DFT results

Calculations on monoclinic Ti2VO4 (Cc, monoclinic) with HSE06 yield a maximum on-site magnetic moment of 2.14 μB, a magnetisation μ0M of 0.00 T and an energy gain of the FM state over the most stable alternative spin configuration of -10 meV per magnetic atom.
With r2SCAN, we obtain for tetragonal Sr3Ni2O6 (I4/mmm, tetragonal) a maximum on-site magnetic moment of 0.84 μB, a magnetisation μ0M of 0.00 T, an absolute DOS spin polarization at EF of 0.00 % and an energy gain of the FM state over the most stable alternative spin configuration of -5 meV per magnetic atom.
Calculations on beta-FeMoO4 (C2/m) with r2SCAN+U+rVV10 yield a maximum on-site magnetic moment of 3.45 μB, a magnetisation μ0M of 0.00 T and an energy gain of the FM state over the most stable alternative spin configuration of -1 meV per magnetic atom.
With r2SCAN, we obtain for hexagonal ZrMn6GaSn5 (P-6m2, hexagonal) a maximum on-site magnetic moment of 3.52 μB, a magnetisation μ0M of 0.00 T, an absolute DOS spin polarization at EF of 0.00 % and an energy gain of the FM state over the most stable alternative spin configuration of -11 meV per magnetic atom.